DFT results

DFT (PBEsol) predicts that Si diffusion along the Σ7 (321)[-111] symmetric tilt grain boundary in fcc Ir (remark: the same calculation in r2SCAN missed its lab check) has a Q = E_f + E_m along [-111] (E_f = 0 if no defect must form) of 2.52 eV, a Q = E_f + E_m along [1-45] (E_f = 0 if no defect must form) of 2.67 eV, a minimum activation energy over directions, referenced to bulk diffusion of -1.09 eV and an activation enthalpy of s·δ·D_gb relative to volume diffusion, lowest-energy direction of -2.04 eV.